Computed values

1. Ta2O5 [Cmmm]: PET-OMat-S (machine-learned potential) average κ_L at room temperature 9.995 W/m-K, average κ_L at room temperature (isotopically pure) 9.999 W/m-K [lab value: Ta2O5 (phase not stated): thermal conductivity = 0.12 W/(m K) (cross-plane, 0.5-2.0 um sputtered film on silicon)]